| Formula | System | Theory | Remark | Copper self-interstitial migration barrier, [-101] direction [eV] | Copper self-interstitial migration barrier, [1-21] direction [eV] |
|---|---|---|---|---|---|
| Cu self-diffusion along the coincidence interface of Cu(111) with two sheets of graphene | commensurate 12:13 surface cells, θ = 16.1°, ε(graphene) = -1.5%, -1.5% | RPBE+D4 | the same calculation in r2SCAN missed its lab check; an idealized interface; its dispersion energy is unsure | 0.04 | 0.04 |
| Cu self-diffusion along the coincidence interface of Cu(111) with Al-terminated α-Al2O3(0001) | 13:4 lattice match, 13.9° rotation, strains of -4.2% and -4.2% in Al₂O₃ | RPBE | the same calculation in r2SCAN missed its lab check; an idealized interface; metastable, as the host can rebuild around the defect; the cell's two interfaces act on each other across the thin layer | 0.36 | 0.36 |